Relaxed structures from a DFT study of these cases:
- an In vacancy with added 2 H near the interface of amorphous HfO2 on amorphous In2O3
- an In vacancy near the interface of amorphous HfO2 on amorphous In2O3

They can include metastable forms and reference structures, such as a clean host or a free molecule. Learned potentials proposed many of the starting structures, and made any amorphous part.

A periodic cell (H2Hf40In51O158, charge +3), relaxed in HSE06:
251
Lattice="11 0 0 0 11 0 0 0 26.2338" pbc="T T T"
O 10.883 9.525 0.031
Hf 5.335 5.524 0.163
O 9.505 7.239 0.331
Hf 7.72 8.213 0.295
O 5.8 9.514 0.262
O 10.947 4.566 0.445
O 1.073 0.893 0.54
O 3.744 6.574 0.58
In 9.802 0.24 0.657
O 7.722 0.883 0.75
In 1.678 5.758 0.808
O 2.702 3.746 0.98
O 2.775 9.791 1.117
In 0.767 2.895 1.34
In 5.726 0.41 1.403
In 4.28 8.399 1.432
O 3.799 1.378 1.619
O 8.65 9.425 1.758
O 9.91 1.982 1.9
O 6.554 7.508 1.891
In 7.962 2.869 2.002
O 5.552 4.726 1.969
In 10.653 8.448 1.978
O 1.422 7.405 2.151
In 2.115 0.247 2.457
O 6.14 2.092 2.66
In 4.251 3.167 2.724
O 8.372 4.79 2.755
O 1.061 4.922 2.929
O 0.195 10.299 3.102
O 5.592 10.262 3.231
O 1.352 2.071 3.259
In 6.688 5.89 3.278
O 4.124 7.695 3.404
In 7.343 9.116 3.373
In 10.143 5.371 3.599
In 2.322 6.612 3.837
O 9.951 7.48 3.761
In 10.307 1.551 3.933
O 8.284 2.126 4.159
O 3.566 4.592 4.226
O 2.609 10.743 4.532
In 6.354 1.019 4.603
In 1.663 3.693 4.63
O 7.131 7.466 4.635
O 4.378 2.095 4.692
O 10.515 3.549 4.833
In 4.129 9.238 4.802
O 7.831 10.426 4.951
In 0.759 9.761 5.077
O 6.468 4.897 5.219
O 2.177 8.211 5.332
O 1.414 5.68 5.617
O 10.639 0.596 5.723
In 8.337 3.564 5.69
O 9.19 5.544 5.656
In 9.052 7.593 5.684
In 4.847 3.764 5.897
O 5.052 10.752 6.097
In 3.221 0.978 6.188
O 6.713 2.35 6.337
O 1.829 2.672 6.466
In 6.172 6.587 6.452
O 4.62 8.024 6.538
O 10.318 9.039 6.483
In 8.91 10.647 6.684
In 10.84 4.977 6.9
In 2.676 6.876 7
O 7.515 8.038 7.235
O 4.491 5.455 7.354
In 0.299 1.699 7.527
O 4.217 2.463 7.515
O 9.647 3.291 7.54
O 1.855 0.044 7.654
In 5.622 9.436 7.804
In 5.979 1.402 8.059
O 10.18 6.53 8.133
O 1.645 5.108 8.17
O 7.38 10.76 8.19
O 10.072 0.266 8.387
O 7.34 5.465 8.525
O 1.664 7.84 8.511
In 2.872 3.575 8.596
In 0.443 9.501 8.569
O 4.653 10.958 8.873
In 8.466 7.293 8.953
O 5.406 7.891 9.293
O 1.439 2.231 9.393
In 5.522 5.702 9.45
O 6.759 2.593 9.49
In 8.502 3.815 9.451
In 0.691 6.201 9.628
In 2.821 0.463 9.678
O 9.622 9.023 9.653
In 8.65 0.088 9.99
O 4.197 4.219 10.083
H 5.857 8.082 10.13
O 10.258 4.65 10.255
O 1.455 10.124 10.441
H 3.745 7.572 10.464
O 9.348 2.005 10.694
O 2.981 7.187 10.916
O 7.849 7.441 10.936
In 5.474 2.78 11.137
In 0.301 2.965 11.057
O 3.679 1.624 11.231
O 6.694 0.129 11.283
O 0.326 7.205 11.378
O 7.396 4.235 11.453
O 5.422 6.185 11.486
O 1.619 4.696 11.557
In 9.573 8.314 11.723
In 1.82 8.662 11.815
In 3.571 5.365 11.941
O 9.018 10.326 12.013
O 6.703 1.306 12.187
In 8.405 2.772 12.497
In 7.274 6.121 12.453
O 0.875 1.556 12.721
In 10.998 5.589 12.76
O 4.55 3.621 12.992
O 10.257 3.698 12.965
In 2.928 2.221 13.085
In 7.295 10.354 13.249
O 9.301 6.871 13.291
O 0.218 9.048 13.254
In 10.477 10.965 13.34
O 3.127 9.032 13.403
O 6.124 8.556 13.679
O 9.241 1.515 14.01
O 3.69 6.094 13.983
O 7.154 3.244 14.215
O 1.698 3.742 14.197
O 6.509 5.891 14.403
O 3.652 0.914 14.543
Hf 0.124 2.604 14.602
Hf 4.256 7.968 14.642
O 8.856 9.385 14.622
O 0.654 6.292 14.652
Hf 5.431 4.136 14.815
In 2.226 10.366 14.791
O 6.915 0.29 15.072
O 0.529 0.511 15.147
Hf 10.398 7.95 15.071
O 6.285 8.442 15.134
Hf 2.332 5.38 15.438
Hf 7.976 2.097 15.684
O 9.649 3.505 15.699
O 1.181 8.768 15.694
O 3.619 3.81 15.873
O 3.851 9.62 16.028
O 9.114 6.35 16.118
Hf 4.914 0.585 16.189
O 5.899 2.496 16.282
Hf 7.145 6.684 16.272
O 3.323 7.082 16.255
Hf 8.128 9.973 16.481
O 9.212 0.694 16.613
O 0.922 2.453 16.587
O 5.747 5.227 16.621
O 9.839 8.856 16.917
Hf 9.357 4.662 17.31
O 1.768 4.997 17.333
Hf 0.151 0.803 17.427
O 7.141 8.339 17.359
Hf 2.305 8.476 17.378
O 6.306 10.791 17.43
O 8.033 3.134 17.535
O 3.581 1.053 17.56
Hf 2.597 3.081 17.639
Hf 6.262 3.932 18.028
O 1.36 10.269 17.957
O 0.775 7.388 18.12
O 7.63 5.587 18.175
O 4.43 3.33 18.533
O 10.624 4.414 18.763
O 8.515 10.094 18.766
O 1.508 1.626 18.932
O 10.078 1.495 19.025
Hf 10.166 8.553 18.968
Hf 6.523 9.624 19.061
O 3.215 8.991 19.171
Hf 2.917 0.085 19.415
Hf 1.254 5.754 19.355
O 5.824 7.826 19.512
O 2.152 3.836 19.592
O 3.17 6.243 19.591
O 8.959 7.265 19.798
O 4.972 10.711 19.865
Hf 0.232 2.885 20.131
O 6.124 4.456 20.062
Hf 7.116 6.385 20.269
Hf 8.94 0.496 20.408
O 10.526 9.938 20.357
Hf 4.108 3.591 20.506
O 7.216 1.747 20.569
O 0.409 7.462 20.588
Hf 4.024 7.614 20.598
O 3.65 1.635 20.785
O 7.197 10.185 20.999
O 0.318 4.891 21.137
O 8.46 5.096 21.249
O 1.967 10.659 21.222
O 9.593 2.408 21.312
Hf 5.652 0.716 21.528
O 5.462 6.604 21.621
Hf 7.476 3.436 21.809
Hf 0.855 9.065 21.834
O 3.21 4.658 21.915
Hf 9.877 6.513 21.875
O 1.094 2.428 21.967
O 7.817 7.512 22.009
O 5.392 2.811 22.099
O 2.73 7.968 22.107
O 9.274 0.091 22.368
O 9.991 8.492 22.68
O 4.263 10.88 22.712
Hf 2.509 1.046 22.808
Hf 8.015 9.523 22.89
Hf 1.317 4.414 22.984
O 6.501 4.735 23.191
O 0.555 6.402 23.193
Hf 10.232 1.721 23.272
O 6.762 0.258 23.473
O 8.222 2.69 23.467
Hf 4.442 4.372 23.55
Hf 6.588 6.735 23.496
O 6.154 8.768 23.637
O 0.833 0.513 23.765
O 3.001 2.801 23.786
O 9.102 6.251 23.945
O 1.139 8.957 23.903
O 10.761 3.602 23.981
Hf 2.612 7.273 24.12
O 4.669 6.343 24.195
O 2.546 5.21 24.368
Hf 5.032 10.276 24.542
O 3.158 0.449 24.848
Hf 10.432 7.855 24.754
O 8.547 9.005 24.815
O 9.375 1.062 25.012
O 3.499 8.915 24.952
Hf 7.45 1.733 25.094
In 9.422 4.667 25.302
O 4.954 3.832 25.449
O 5.502 1.107 25.567
O 6.857 6.582 25.596
O 1.206 7.216 25.618
Hf 1.771 10.155 25.563
In 3.541 2.255 25.881
O 7.902 3.5 26.122

A periodic cell (H2Hf40In51O158, charge +2, net moment 1 μB), relaxed in HSE06:
251
Lattice="11 0 0 0 11 0 0 0 26.2338" pbc="T T T"
O 10.873 9.522 0.039
Hf 5.474 5.578 0.316
O 9.504 7.219 0.335
Hf 7.699 8.159 0.271
O 5.79 9.5 0.284
O 10.962 4.553 0.408
In 9.826 0.259 0.643
O 1.052 0.88 0.559
O 3.779 6.521 0.556
O 7.741 0.844 0.724
In 1.716 5.72 0.722
O 2.7 3.707 0.993
O 2.75 9.756 1.121
In 5.736 0.389 1.392
In 0.754 2.904 1.374
In 4.245 8.36 1.41
O 3.792 1.329 1.604
O 6.426 7.225 1.652
O 8.615 9.354 1.743
O 9.895 1.996 1.905
In 7.955 2.923 2.023
In 10.674 8.399 1.95
O 5.564 4.679 2.083
O 1.454 7.339 2.121
In 2.113 0.216 2.463
O 6.136 2.082 2.603
In 4.214 3.133 2.677
O 8.297 4.8 2.947
O 1.004 4.853 2.884
O 0.187 10.255 3.081
O 1.347 2.026 3.274
O 5.628 10.283 3.267
In 6.576 5.965 3.409
O 4.172 7.659 3.397
In 7.44 9.258 3.405
In 10.147 5.414 3.617
In 2.343 6.556 3.808
O 10.029 7.517 3.804
In 10.291 1.531 3.935
O 8.264 2.116 4.109
O 3.502 4.57 4.153
In 6.352 1.058 4.548
O 7.162 7.607 4.527
O 2.638 10.656 4.521
O 4.38 2.068 4.634
In 1.598 3.682 4.617
O 10.459 3.524 4.807
In 4.18 9.152 4.867
In 0.746 9.663 5.036
O 7.842 10.525 4.989
O 2.197 8.146 5.308
O 6.415 5.047 5.375
In 8.312 3.641 5.565
O 1.33 5.652 5.564
O 10.68 0.552 5.702
O 9.205 5.56 5.677
In 8.931 7.585 5.694
In 4.783 3.789 5.79
In 3.195 0.955 6.129
O 6.713 2.436 6.232
O 5.028 10.739 6.22
O 1.829 2.626 6.407
O 10.291 8.996 6.474
O 4.616 7.981 6.623
In 8.954 10.66 6.689
In 10.803 4.997 6.942
In 6.018 6.411 7.033
In 2.642 6.807 6.976
O 4.2 5.279 7.23
O 7.497 7.936 7.287
O 4.22 2.422 7.423
In 0.331 1.685 7.514
O 9.646 3.234 7.487
O 1.873 10.989 7.633
In 6.014 1.461 7.89
In 5.623 9.45 7.906
O 1.576 5.058 8.14
O 7.376 10.821 8.138
O 10.132 6.487 8.244
O 10.113 0.24 8.384
In 2.965 3.648 8.518
O 1.646 7.775 8.485
In 0.399 9.397 8.534
O 7.26 5.329 8.584
In 8.404 7.224 9.043
O 4.718 0.143 9.089
O 5.424 7.847 9.217
O 1.478 2.233 9.36
In 8.709 3.679 9.393
In 2.655 0.431 9.625
O 6.632 2.568 9.568
O 9.598 8.993 9.641
In 0.746 6.151 9.673
In 8.704 10.995 9.991
In 5.993 4.684 10.114
H 5.88 7.875 10.07
O 4.076 4.016 10.191
O 10.412 4.534 10.16
H 3.755 7.385 10.344
O 1.405 9.999 10.401
O 9.314 1.98 10.658
In 5.459 1.264 10.863
O 3.007 7.081 10.886
O 7.873 7.483 11.017
In 0.358 2.928 11.101
O 6.762 10.576 11.05
O 3.513 1.205 11.412
O 7.739 4.445 11.356
O 0.337 7.17 11.414
O 1.609 4.671 11.633
O 5.503 6.028 11.612
In 9.631 8.346 11.744
In 1.897 8.596 11.811
In 3.596 5.254 11.94
O 9.121 10.365 12.022
O 6.756 1.373 12.471
In 8.335 2.817 12.488
In 7.339 6.222 12.587
O 0.884 1.58 12.757
In 0.028 5.574 12.832
O 10.232 3.703 12.966
In 2.942 2.232 13.148
O 4.462 3.616 13.152
In 7.342 10.469 13.216
O 0.303 9.053 13.269
O 9.322 6.918 13.351
O 3.211 8.955 13.404
In 10.477 10.952 13.445
O 6.211 8.682 13.768
O 9.237 1.563 14.024
O 3.63 6.106 13.979
O 7.235 3.479 14.286
O 1.659 3.79 14.256
O 6.33 6.099 14.471
O 3.66 0.894 14.572
Hf 0.117 2.618 14.622
Hf 4.373 7.895 14.635
O 8.949 9.498 14.615
O 0.634 6.315 14.715
In 2.272 10.319 14.744
Hf 5.397 4.182 14.834
O 6.949 0.341 15.121
Hf 10.417 7.986 15.095
O 0.587 0.523 15.172
O 6.405 8.563 15.213
Hf 2.328 5.408 15.463
Hf 7.976 2.153 15.672
O 9.684 3.544 15.732
O 1.202 8.79 15.713
O 3.608 3.843 15.935
O 3.89 9.613 16.028
O 9.083 6.376 16.137
Hf 4.93 0.584 16.196
O 5.895 2.527 16.263
Hf 7.132 6.735 16.345
O 3.381 7.091 16.27
Hf 8.132 10.023 16.479
O 9.231 0.74 16.621
O 0.937 2.469 16.614
O 5.746 5.257 16.678
O 9.846 8.884 16.923
Hf 9.361 4.689 17.325
Hf 0.17 0.819 17.437
O 1.77 5.024 17.369
O 7.187 8.381 17.422
Hf 2.355 8.506 17.364
O 8.037 3.162 17.541
O 6.318 10.818 17.462
O 3.603 1.063 17.578
Hf 2.608 3.107 17.661
Hf 6.26 3.94 18.044
O 1.367 10.28 17.987
O 0.807 7.421 18.116
O 7.635 5.61 18.217
O 4.442 3.324 18.573
O 10.629 4.44 18.779
O 8.546 10.141 18.781
O 10.097 1.526 19.04
O 1.528 1.647 18.956
Hf 10.201 8.588 18.968
Hf 6.554 9.661 19.083
O 3.25 9.027 19.16
Hf 2.938 0.117 19.421
Hf 1.267 5.784 19.352
O 5.846 7.863 19.509
O 2.167 3.867 19.622
O 3.183 6.269 19.594
O 8.995 7.293 19.807
O 4.991 10.737 19.895
Hf 0.249 2.913 20.14
O 6.141 4.466 20.082
Hf 7.143 6.407 20.25
Hf 8.964 0.525 20.421
O 10.546 9.967 20.371
Hf 4.127 3.622 20.543
O 7.238 1.776 20.594
O 0.434 7.494 20.579
Hf 4.037 7.655 20.576
O 3.667 1.663 20.812
O 7.222 10.218 21.021
O 0.32 4.917 21.149
O 1.986 10.69 21.234
O 9.616 2.432 21.329
O 8.47 5.125 21.259
Hf 5.672 0.747 21.548
O 5.472 6.617 21.564
Hf 7.478 3.473 21.829
Hf 0.874 9.091 21.833
Hf 9.906 6.534 21.869
O 1.122 2.457 21.977
O 3.23 4.688 21.962
O 7.825 7.538 22.015
O 5.41 2.825 22.128
O 2.76 8.033 22.088
O 9.294 0.113 22.385
O 10.008 8.509 22.68
O 4.282 10.914 22.734
Hf 2.525 1.07 22.816
Hf 8.038 9.542 22.897
Hf 1.344 4.443 22.988
O 0.664 6.459 23.144
O 6.484 4.771 23.19
Hf 10.256 1.75 23.273
Hf 6.501 6.788 23.428
O 6.79 0.292 23.501
O 8.241 2.749 23.498
Hf 4.45 4.403 23.625
O 6.147 8.822 23.617
O 0.848 0.544 23.776
O 3.036 2.814 23.813
O 9.246 6.247 23.931
O 1.14 8.993 23.901
O 10.788 3.624 23.973
O 4.595 6.423 24.072
Hf 2.606 7.285 24.086
O 2.525 5.213 24.44
Hf 5.026 10.295 24.552
Hf 10.443 7.865 24.749
O 8.544 8.989 24.816
O 3.16 0.459 24.869
O 9.398 1.098 25.011
O 3.496 8.93 24.951
Hf 7.465 1.74 25.1
In 9.428 4.66 25.28
O 4.982 3.915 25.527
O 6.893 6.566 25.459
O 5.507 1.133 25.574
O 1.212 7.248 25.617
Hf 1.77 10.161 25.562
In 3.575 2.274 25.884
O 7.905 3.527 26.16

A periodic cell (H2Hf40In51O158, charge +1), relaxed in HSE06:
251
Lattice="11 0 0 0 11 0 0 0 26.2338" pbc="T T T"
O 10.754 9.498 0.005
O 9.443 7.12 0.284
Hf 7.641 8.087 0.3
O 5.753 9.403 0.299
O 10.974 4.455 0.47
Hf 5.558 5.473 0.464
O 0.912 0.874 0.595
In 1.729 5.613 0.566
O 3.815 6.358 0.578
In 9.747 0.234 0.732
O 7.696 0.892 0.801
O 2.719 3.55 1.063
In 4.014 8.355 1.106
O 2.512 9.727 1.054
In 5.82 0.215 1.532
In 0.695 2.842 1.515
O 3.835 1.125 1.626
O 6.601 6.951 1.651
O 8.56 9.329 1.737
O 1.226 7.145 2.014
In 10.558 8.321 1.955
O 9.793 1.914 2.14
In 7.915 2.887 2.128
O 5.52 4.584 2.283
In 2.028 0.138 2.473
In 4.274 2.939 2.581
O 8.436 4.801 2.744
O 6.158 1.96 2.811
O 1.125 4.746 2.998
O 3.95 7.9 3.116
O 0.237 10.034 3.109
O 1.248 1.896 3.33
O 5.925 10.235 3.397
In 6.805 5.888 3.471
In 2.284 6.691 3.688
In 7.782 9.051 3.666
In 10.188 5.236 3.767
O 9.543 7.528 3.794
In 10.154 1.608 4.217
O 8.213 2.36 4.52
O 6.49 7.699 4.505
O 2.741 10.723 4.517
O 3.786 2.629 4.583
In 1.807 3.549 4.629
In 6.532 0.952 4.709
In 4.337 9.139 4.773
O 10.758 3.479 5
O 8.211 10.603 4.953
O 3.137 5.27 5.058
In 0.924 9.762 5.079
O 2.261 8.151 5.213
O 6.324 5.163 5.425
O 0.588 6.097 5.533
O 8.991 5.3 5.578
O 10.765 0.493 5.812
In 4.729 3.968 5.88
In 9.819 7.204 6.002
O 5.031 10.912 5.995
In 3.168 0.974 6.198
In 7.871 3.651 6.211
O 6.162 2.373 6.33
In 6.336 7.053 6.494
O 1.887 2.662 6.618
O 10.781 8.956 6.641
In 2.54 6.586 6.709
O 4.433 7.884 6.684
In 9.115 10.271 6.773
In 10.778 4.598 6.861
O 8.147 8.065 6.873
O 4.231 4.953 7.622
In 0.314 1.522 7.68
O 9.705 2.981 7.663
O 1.868 10.962 7.659
O 7.313 10.261 7.883
In 5.699 0.614 7.965
O 9.898 6.212 8.028
O 3.95 1.762 8.134
O 1.498 5.066 8.078
O 7.428 4.529 8.158
O 2.104 7.734 8.463
O 10.03 0.053 8.557
In 2.89 3.557 8.591
In 0.744 9.45 8.589
O 6.148 7.093 8.671
In 8.356 7.61 8.941
In 4.246 8.212 8.902
In 5.763 5.121 9.167
O 7.595 9.707 9.187
O 4.521 10.208 9.157
O 6.834 1.594 9.396
In 0.482 6.357 9.446
O 1.453 2.202 9.466
In 8.799 3.754 9.49
O 10.358 8.29 9.588
In 2.933 0.502 9.689
In 8.469 0.422 10.114
O 4.379 4 10.175
O 10.462 4.717 10.363
O 1.681 10.002 10.464
O 9.516 2.125 10.756
O 3.742 7.316 10.845
In 5.631 2.297 11.021
O 8.267 7.381 10.979
In 0.447 2.996 11.137
O 7.263 3.803 11.054
O 3.781 1.433 11.376
H 6.481 4.948 11.512
O 0.825 7.017 11.481
O 5.968 5.819 11.584
In 10.02 8.321 11.664
O 2.002 4.366 11.846
In 2.283 8.518 11.75
In 3.873 5.384 11.852
O 9.091 10.273 11.859
O 7.052 1.105 12.089
H 5.634 8.758 12.179
In 8.375 2.831 12.537
O 0.933 1.625 12.771
In 7.439 6.84 12.759
In 0.265 5.531 12.857
O 4.673 3.641 13.04
O 10.26 3.762 13.001
O 6.149 8.701 12.996
In 2.962 2.443 13.064
In 10.52 0.041 13.229
O 0.353 9.153 13.212
In 7.401 10.468 13.274
O 9.537 7.024 13.351
O 3.325 9.024 13.461
O 9.246 1.54 14.004
O 3.963 6.078 14.067
O 7.211 3.427 14.235
O 1.625 3.857 14.37
O 6.669 6.099 14.517
O 3.609 1.041 14.562
O 8.794 9.417 14.605
Hf 0.121 2.616 14.655
O 0.772 6.42 14.694
In 2.257 10.412 14.672
Hf 5.455 4.336 14.786
Hf 4.5 8.055 14.825
O 6.873 0.382 15.114
O 0.514 0.525 15.128
Hf 10.463 8.053 15.058
Hf 2.427 5.473 15.484
Hf 7.946 2.191 15.689
O 9.654 3.564 15.717
O 6.258 8.454 15.688
O 1.237 8.85 15.655
O 3.666 3.891 15.911
O 3.849 9.745 16.018
Hf 4.884 0.651 16.171
O 9.189 6.492 16.214
O 5.91 2.585 16.3
O 3.367 7.193 16.296
Hf 7.18 6.84 16.459
Hf 8.074 10.041 16.476
O 9.142 0.784 16.608
O 0.889 2.443 16.636
O 5.758 5.356 16.672
O 9.988 9.226 16.865
Hf 9.368 4.726 17.308
O 1.774 5.062 17.345
Hf 0.094 0.78 17.418
Hf 2.241 8.552 17.369
O 6.234 10.71 17.436
O 8.022 3.218 17.542
O 3.624 1.151 17.608
Hf 2.575 3.132 17.657
O 7.744 8.367 17.735
O 1.45 10.382 17.923
Hf 6.226 3.99 18.017
O 0.675 7.479 18.104
O 7.639 5.622 18.257
O 4.394 3.421 18.575
O 10.618 4.452 18.767
O 8.485 10.34 18.815
Hf 9.931 8.603 18.851
O 1.503 1.679 18.958
O 10.082 1.54 19.059
O 3.19 9.061 19.149
Hf 6.551 9.685 19.113
Hf 2.909 0.155 19.399
Hf 1.198 5.825 19.362
O 5.816 7.86 19.398
O 2.124 3.9 19.628
O 3.115 6.304 19.581
O 8.982 7.237 19.923
O 4.957 10.731 19.921
Hf 0.227 2.922 20.147
O 6.109 4.462 20.093
Hf 7.101 6.403 20.256
O 10.477 9.901 20.276
Hf 8.936 0.569 20.456
Hf 3.993 7.703 20.519
O 7.199 1.781 20.636
Hf 4.083 3.647 20.555
O 0.422 7.432 20.597
O 3.638 1.685 20.81
O 7.181 10.221 21.056
O 0.259 4.891 21.164
O 1.901 10.727 21.221
O 8.409 5.113 21.288
O 9.589 2.438 21.367
O 5.422 6.657 21.499
Hf 5.625 0.753 21.569
Hf 0.804 9.075 21.749
Hf 7.409 3.484 21.862
Hf 9.864 6.51 21.86
O 1.084 2.463 22.005
O 3.171 4.668 22.006
O 2.725 8.083 22.038
O 7.755 7.531 22.057
O 5.356 2.826 22.157
O 9.29 0.09 22.412
O 9.964 8.489 22.661
Hf 2.459 1.063 22.82
O 4.225 10.92 22.75
Hf 7.995 9.528 22.911
Hf 1.281 4.426 23.012
O 0.677 6.448 23.114
O 6.394 4.792 23.192
Hf 10.182 1.765 23.328
Hf 6.357 6.819 23.404
O 6.736 0.3 23.534
O 8.167 2.741 23.533
O 6.061 8.847 23.591
Hf 4.389 4.381 23.676
O 0.794 0.591 23.846
O 1.094 9.015 23.845
O 3.01 2.779 23.85
O 9.272 6.216 23.946
O 4.439 6.432 23.926
O 10.724 3.636 24.018
Hf 2.524 7.287 24.012
O 2.439 5.18 24.527
Hf 4.977 10.298 24.56
Hf 10.386 7.861 24.732
O 8.463 8.931 24.812
O 3.109 0.415 24.878
O 3.447 8.873 25.013
O 9.319 1.101 25.075
Hf 7.403 1.761 25.149
In 9.399 4.715 25.396
O 6.737 6.573 25.42
Hf 1.614 10.186 25.515
O 4.981 3.871 25.57
O 1.167 7.247 25.582
O 5.486 1.062 25.65
In 3.577 2.183 25.901
O 7.83 3.564 26.228

A periodic cell (H2Hf40In51O158, net moment 1 μB), relaxed in HSE06:
251
Lattice="11 0 0 0 11 0 0 0 26.2338" pbc="T T T"
O 10.882 9.527 0.023
Hf 7.716 8.188 0.208
O 5.868 9.498 0.186
Hf 5.517 5.573 0.341
O 9.523 7.181 0.253
O 0.043 4.593 0.397
In 9.867 0.286 0.616
O 1.072 0.869 0.579
In 1.811 5.763 0.595
O 3.876 6.568 0.634
O 7.762 0.874 0.727
O 2.739 3.725 0.998
O 2.825 9.705 1.115
In 5.755 0.38 1.355
In 0.788 2.945 1.42
O 3.806 1.324 1.6
In 4.412 8.412 1.563
O 6.5 7.247 1.683
O 8.654 9.313 1.693
O 9.915 2.016 1.904
In 10.693 8.344 1.917
In 7.962 2.928 2.048
O 5.643 4.631 2.088
O 1.46 7.256 2.111
In 2.132 0.168 2.45
O 6.154 2.018 2.636
In 4.226 3.129 2.677
O 1.036 4.779 2.925
O 8.348 4.823 2.923
O 5.545 10.02 2.993
O 0.235 10.154 3.054
O 1.365 1.972 3.274
In 7.421 9.169 3.318
In 6.609 5.936 3.429
O 4.25 7.551 3.493
In 10.195 5.348 3.677
In 2.398 6.473 3.779
O 10.043 7.445 3.783
In 10.297 1.524 3.933
O 8.281 2.155 4.13
O 3.539 4.579 4.151
In 6.367 1.041 4.548
O 2.64 10.559 4.504
O 4.324 2.101 4.597
In 1.652 3.618 4.634
O 7.177 7.584 4.568
O 10.486 3.49 4.807
O 7.918 10.536 4.763
In 4.237 9.077 4.954
In 0.785 9.581 5.019
O 2.255 8.045 5.329
O 6.5 4.975 5.363
O 1.376 5.556 5.631
O 10.71 0.499 5.661
In 8.363 3.598 5.656
In 8.965 7.534 5.657
In 4.857 3.69 5.821
O 9.301 5.525 5.832
O 5.089 10.833 5.89
In 3.199 0.895 6.078
O 6.688 2.395 6.251
O 1.838 2.522 6.372
O 10.3 8.943 6.435
In 8.986 10.621 6.551
O 4.713 7.949 6.729
In 2.745 6.667 6.936
In 6.111 6.305 7.012
In 10.938 4.896 7.081
O 4.305 5.184 7.184
O 9.711 3.151 7.449
O 7.585 7.784 7.396
In 0.376 1.608 7.541
O 4.229 2.297 7.497
O 1.818 10.909 7.608
In 5.944 1.094 7.751
O 7.394 10.573 7.821
O 1.811 5.014 8.225
O 10.637 6.597 8.269
In 5.858 9.106 8.327
O 10.037 0.219 8.375
O 1.585 7.737 8.396
O 7.511 5.283 8.535
In 0.404 9.496 8.597
In 3.177 3.594 8.695
O 4.619 10.722 8.702
In 8.783 7.092 8.982
O 5.325 7.206 9.245
O 1.598 2.175 9.344
In 8.625 3.433 9.334
O 7.039 1.84 9.353
In 2.859 0.349 9.563
H 4.446 7.227 9.701
O 9.707 8.912 9.688
In 8.441 0.08 9.907
O 10.406 4.446 9.923
In 1.058 5.95 9.916
O 4.567 4.161 10.155
O 6.811 9.659 10.235
In 6.316 5.583 10.251
O 1.615 9.901 10.364
H 7.143 8.829 10.612
O 9.426 1.89 10.725
O 2.981 6.91 10.775
In 5.639 2.434 10.918
O 7.987 7.141 10.933
In 0.33 2.884 11.029
O 7.327 3.898 11.016
O 3.801 1.439 11.106
O 1.702 4.549 11.533
O 0.353 7.066 11.528
In 9.707 8.368 11.734
In 2.027 8.464 11.799
In 3.674 5.315 11.978
O 8.786 10.287 12.013
O 5.651 5.986 12.107
O 6.761 1.344 12.255
In 8.293 2.834 12.492
O 0.991 1.716 12.746
O 10.162 3.759 12.849
In 3.025 2.127 12.926
In 0.083 5.547 12.989
In 7.22 6.996 12.97
O 4.45 3.58 13.075
In 6.931 10.516 13.106
O 0.242 9.179 13.187
O 6.006 8.725 13.273
O 9.298 7.09 13.431
O 3.182 8.911 13.451
In 10.12 10.878 13.556
O 9.199 1.664 14.009
O 3.83 6.032 14.123
O 7.132 3.592 14.248
O 1.429 4.096 14.265
O 3.609 0.902 14.485
Hf 0.111 2.655 14.56
In 2.168 10.337 14.62
O 6.364 6.303 14.735
O 0.627 6.502 14.75
Hf 4.586 8.043 14.746
O 8.812 9.483 14.674
Hf 5.315 4.406 14.795
O 6.826 0.407 15.089
O 0.466 0.542 15.088
Hf 10.343 8.069 15.168
Hf 2.32 5.539 15.499
Hf 7.876 2.261 15.631
O 9.655 3.647 15.661
O 1.139 8.872 15.68
O 3.532 3.901 15.889
O 6.195 8.549 15.948
O 3.797 9.74 15.989
Hf 4.856 0.621 16.158
O 5.845 2.593 16.287
O 9.068 6.562 16.256
O 3.329 7.212 16.291
O 0.895 2.458 16.548
Hf 8.018 10.102 16.493
O 9.097 0.846 16.554
Hf 7.043 6.891 16.631
O 5.662 5.313 16.77
O 9.971 9.34 16.912
Hf 9.343 4.758 17.275
Hf 2.251 8.589 17.326
Hf 0.066 0.807 17.364
O 1.71 5.088 17.369
O 8.011 3.248 17.485
O 6.203 10.784 17.471
O 3.595 1.166 17.576
Hf 2.539 3.16 17.631
O 7.81 8.416 17.835
O 1.437 10.431 17.902
Hf 6.204 3.954 18.041
O 0.643 7.523 18.093
O 7.61 5.61 18.305
O 4.358 3.411 18.567
O 10.579 4.49 18.762
Hf 9.91 8.644 18.846
O 8.442 10.442 18.798
O 1.482 1.726 18.921
O 10.074 1.587 19.015
O 3.167 9.087 19.133
Hf 6.539 9.718 19.119
Hf 1.179 5.872 19.347
O 5.811 7.857 19.341
Hf 2.887 0.187 19.364
O 2.103 3.939 19.625
O 3.108 6.325 19.567
O 9.013 7.224 19.918
O 4.929 10.736 19.925
Hf 0.219 2.969 20.114
O 6.068 4.487 20.109
Hf 7.107 6.425 20.253
O 10.454 9.945 20.265
Hf 8.931 0.627 20.414
Hf 4.052 3.677 20.534
Hf 3.995 7.729 20.482
O 7.18 1.823 20.596
O 0.448 7.477 20.608
O 3.637 1.715 20.788
O 7.17 10.255 21.046
O 0.262 4.95 21.166
O 1.905 10.772 21.193
O 9.584 2.493 21.32
O 8.4 5.146 21.29
Hf 5.611 0.788 21.546
O 5.442 6.733 21.515
Hf 0.821 9.129 21.737
Hf 7.404 3.511 21.839
Hf 9.874 6.554 21.839
O 1.089 2.514 21.976
O 3.183 4.746 21.985
O 7.787 7.586 22.021
O 2.746 8.103 22.015
O 5.343 2.86 22.158
O 9.299 0.147 22.368
O 9.991 8.54 22.639
O 4.239 10.958 22.733
Hf 2.468 1.097 22.812
Hf 8.031 9.581 22.877
Hf 1.301 4.479 23.005
O 6.419 4.821 23.177
O 0.657 6.498 23.173
Hf 10.228 1.807 23.263
Hf 6.442 6.84 23.398
O 6.77 0.332 23.506
O 8.192 2.776 23.491
Hf 4.409 4.423 23.633
O 6.146 8.865 23.609
O 0.81 0.622 23.781
O 2.988 2.843 23.829
O 1.133 9.061 23.822
O 9.243 6.286 23.914
O 10.743 3.678 23.987
O 4.537 6.464 24.005
Hf 2.597 7.342 23.987
O 2.483 5.259 24.491
Hf 5.025 10.326 24.539
Hf 10.464 7.901 24.687
O 8.578 9.033 24.79
O 3.135 0.463 24.882
O 3.505 8.954 24.864
O 9.383 1.139 25.005
Hf 7.463 1.784 25.105
In 9.444 4.771 25.348
O 6.864 6.597 25.436
O 4.967 3.951 25.529
O 5.499 1.172 25.578
O 1.28 7.397 25.598
Hf 1.805 10.095 25.577
In 3.555 2.27 25.886
O 7.915 3.579 26.178
